First-principles data

With r2SCAN+rVV10, we obtain for C10H12CoN2O6S (space group C2/c) a 2p orbital population per N atom (occupied states) of 3.4, a centroid of the occupied N 2p PDOS (E_VBM = 0) of -5.20 eV, a 1s orbital population per H atom (occupied states) of 0.6, a centroid of the occupied H 1s PDOS (E_VBM = 0) of -7.03 eV, a 3d orbital population per Co atom (occupied states) of 7.2 and a centroid of the occupied Co 3d PDOS (E_VBM = 0) of -1.73 eV.
With r²SCAN, we obtain for MnCoNiGa (space group F-43m) a 4s orbital population per Ga atom (occupied states) of 1.3, a Ga 4s-band center vs. E_F (occupied states) of -7.67 eV, a 4p orbital population per Ga atom (occupied states) of 2.8 and a Ga 4p-band center vs. E_F (occupied states) of -3.88 eV.
With r2SCAN+rVV10, we obtain for C18H17N3O2 (space group P-1) a 2p orbital population per N atom (occupied states) of 3.0 and a centroid of the occupied N 2p PDOS (E_VBM = 0) of -4.26 eV.
Calculations on Li6WN4 (space group P42/nmc) with r²SCAN yield a 5d orbital population per W atom (occupied states) of 3.6, a centroid of the occupied W 5d PDOS (E_VBM = 0) of -3.31 eV, a 2p orbital population per N atom (occupied states) of 4.5 and a centroid of the occupied N 2p PDOS (E_VBM = 0) of -1.88 eV.
With r²SCAN, we obtain for RbB3N2H12 (space group P2_1/c) a 1s orbital population per H atom (occupied states) of 0.8 and a centroid of the occupied H 1s PDOS (E_VBM = 0) of -2.44 eV.
Calculations on Ba2TeI2 (space group P-3m1) with r2SCAN+rVV10 yield a 5p orbital population per Ba atom (occupied states) of 6.0, a centroid of the occupied Ba 5p PDOS (E_VBM = 0) of -12.37 eV, a 5s orbital population per Te atom (occupied states) of 1.9, a centroid of the occupied Te 5s PDOS (E_VBM = 0) of -8.92 eV, a 5p orbital population per Te atom (occupied states) of 5.4 and a centroid of the occupied Te 5p PDOS (E_VBM = 0) of -0.54 eV.
Calculations on Ce2OCl3 (space group C2/m) with r2SCAN+U yield a 3p orbital population per Cl atom (occupied states) of 5.4 and a centroid of the occupied Cl 3p PDOS (E_VBM = 0) of -5.24 eV.
Calculations on GaSb3(PO4)6 (space group R3) with r²SCAN yield a 5p orbital population per Sb atom (occupied states) of 1.1, a centroid of the occupied Sb 5p PDOS (E_VBM = 0) of -6.89 eV, a 3p orbital population per P atom (occupied states) of 1.1, a centroid of the occupied P 3p PDOS (E_VBM = 0) of -5.30 eV, a 2p orbital population per O atom (occupied states) of 5.0 and a centroid of the occupied O 2p PDOS (E_VBM = 0) of -2.92 eV.
With r²SCAN, we obtain for 2H-Ag a 4d orbital population per Ag atom (occupied states) of 9.9 and an Ag 4d-band center vs. E_F (occupied states) of -4.75 eV.
With r²SCAN, we obtain for La2ZnTi3O10 (space group I-4m2) a 3d orbital population per Ti atom (occupied states) of 2.0, a centroid of the occupied Ti 3d PDOS (E_VBM = 0) of -3.14 eV, a 2p orbital population per O atom (occupied states) of 4.9 and a centroid of the occupied O 2p PDOS (E_VBM = 0) of -2.16 eV.
With r2SCAN+U, we obtain for Li4Fe2Ti3V3O16 (space group P1) a 3d orbital population per Fe atom (occupied states) of 5.6, a centroid of the occupied Fe 3d PDOS (E_VBM = 0) of -7.11 eV, a 3d orbital population per Ti atom (occupied states) of 1.9, a centroid of the occupied Ti 3d PDOS (E_VBM = 0) of -4.97 eV, a 3d orbital population per V atom (occupied states) of 3.1 and a centroid of the occupied V 3d PDOS (E_VBM = 0) of -3.01 eV.
With r2SCAN+rVV10, we obtain for LaInTe2 (space group R-3m) a 5d orbital population per La atom (occupied states) of 1.9, a 4f orbital population per La atom (occupied states) of 0.2, a centroid of the occupied La 4f PDOS (E_VBM = 0) of -2.17 eV, a 5s orbital population per In atom (occupied states) of 1.9, a centroid of the occupied In 5s PDOS (E_VBM = 0) of -3.85 eV and a 5p orbital population per In atom (occupied states) of 1.1.
With r²SCAN, we obtain for ScZr3Al8 (space group P3m1) a 3d orbital population per Sc atom (occupied states) of 1.9, a Sc 3d-band center vs. E_F (occupied states) of -1.49 eV, a 4d orbital population per Zr atom (occupied states) of 3.2, a Zr 4d-band center vs. E_F (occupied states) of -1.68 eV, a 3p orbital population per Al atom (occupied states) of 2.3 and an Al 3p-band center vs. E_F (occupied states) of -3.60 eV.
Calculations on CoBr2·4H2O (space group P2_1/c) with r2SCAN+U+rVV10 yield a 4p orbital population per Br atom (occupied states) of 5.6 and a centroid of the occupied Br 4p PDOS (E_VBM = 0) of -1.05 eV.
Calculations on La6PtCl11 (space group C2/m) with r2SCAN+rVV10 yield a 3p orbital population per Cl atom (occupied states) of 5.4 and a centroid of the occupied Cl 3p PDOS (E_VBM = 0) of -5.95 eV.
Calculations on Ir2InB (space group Imm2) with r²SCAN yield a 2p orbital population per B atom (occupied states) of 2.4 and a B 2p-band center vs. E_F (occupied states) of -5.06 eV.